First-principles data

[PBEsol] spinel Mg₂GeO₄, (001) plane strained biaxially by +2.25%, remaining dimensions unchanged: mean distance to the nearest neighbour = 1.885 Å, shortest distance from Mg to its first shell of neighbours = 2.078 Å, longest distance from Mg to its first shell of neighbours = 2.112 Å
[PBEsol] SrMg₂As₂ (strontium magnesium arsenide) (space group P3̄m1, #164): theoretical band gap = 1.2 eV